According to r2SCAN+rVV10 with HSE06 band edges, P4/mmm TiAl(101) on F-43m BN(110) (remark: this method failed a lab check: a barrier's change between two metals on one substrate) has an electron barrier of 3.31 eV and a hole barrier of 2.48 eV.

According to r2SCAN+rVV10 with HSE06 band edges, orthorhombic Ba3P4(010) contacted by face-centered cubic Pt(100) (remark: this method failed a lab check: a barrier's change between two metals on one substrate) has an electron barrier of 0.644 eV and a hole barrier of 0.426 eV.

At the r2SCAN+rVV10 with HSE06 band edges level, cubic AlAs(100) contacted by monoclinic HfTe3(001), fit 2 (remark: this method failed a lab check: a barrier's change between two metals on one substrate) shows an electron barrier of 1.66 eV and a hole barrier of 0.323 eV.

At the r2SCAN+rVV10 with HSE06 band edges level, 1L GeS on a Tl(10-10) electrode (remark: this method failed a lab check: a barrier's change between two contacts, against spectra) shows an electron barrier of 0.719 eV and a hole barrier of 1.68 eV.

At the r2SCAN+rVV10 with HSE06 band edges level, rhombohedral CdCN2(01-12) contacted by face-centered cubic Au(110) (remark: this method failed a lab check: a barrier's change between two metals on one substrate) shows an electron barrier of 2.10 eV and a hole barrier of 1.49 eV.

According to r2SCAN+rVV10 with HSE06 band edges, orthorhombic ZrGeTe4(010) contacted by monoclinic NbAs2(001) (remark: this method failed a lab check: a barrier's change between two metals on one substrate) has an electron barrier of 0.338 eV and a hole barrier of 0.300 eV.

At the r2SCAN+rVV10 with HSE06 band edges level, cubic ZnTe(110) contacted by body-centered cubic Ta(110) (remark: this method failed a lab check: a barrier's change between two metals on one substrate) shows an electron barrier of 0.690 eV and a hole barrier of 1.34 eV.

At the r2SCAN+rVV10 with HSE06 band edges level, Cmcm Pd3Te2(110) on Fm-3m CeO2(111) (remark: this method failed a lab check: a barrier's change between two metals on one substrate) shows an electron barrier of 0.774 eV and a hole barrier of 2.70 eV.

According to r2SCAN+rVV10 with HSE06 band edges, Fm-3m Ir2P(111) on P-3m1 HfSe2(0001) (remark: this method failed a lab check: a barrier's change between two metals on one substrate) has an electron barrier of 0.160 eV and a hole barrier of 0.839 eV.

At the r2SCAN+rVV10 with HSE06 band edges level, tetragonal SrWO4(112) contacted by 3C-Ag(111) (remark: this method failed a lab check: a barrier's change between two metals on one substrate) shows an electron barrier of 1.59 eV and a hole barrier of 4.36 eV.

At the r2SCAN+rVV10 with HSE06 band edges level, the LiTaO3(10−10) (lithium niobate type)/Au(111) interface shows an electron barrier of 2.39 eV.

According to r2SCAN+rVV10 with HSE06 band edges, tetragonal PbTiO3(100) contacted by cubic PrH2(111) (remark: this method failed a lab check: a barrier's change between two metals on one substrate; 4f levels left out) has an electron barrier of 0.0961 eV and a hole barrier of 2.76 eV.

At the r2SCAN with HSE06 band edges level, Zr in contact with Ge(110) shows an electron barrier of 0.622 eV and a hole barrier of 0.0303 eV.

According to r2SCAN+rVV10 with HSE06 band edges, 1L MoSe2 on an As(01-12) electrode (remark: this method failed a lab check: a barrier's change between two contacts, against spectra) has an electron barrier of 0.661 eV and a hole barrier of 1.14 eV.

According to r2SCAN+rVV10 with HSE06 band edges, CaFe2O4-type SrY2O4(101) contacted by fcc Cu(110), fit 3 (remark: this method failed a lab check: a barrier's change between two metals on one substrate) has an electron barrier of 1.56 eV and a hole barrier of 3.74 eV.

At the r2SCAN+rVV10 with HSE06 band edges level, 1L ZrSe2 on an Au(100) electrode (remark: this method failed a lab check: a barrier's change between two contacts, against spectra) shows an electron barrier of 0.284 eV and a hole barrier of 0.759 eV.